Calculated properties

Q: What does DFT (r2SCAN) give for YFeC (P42/mmc)?
A: The mean atomic volume is 16.0 Å³/atom.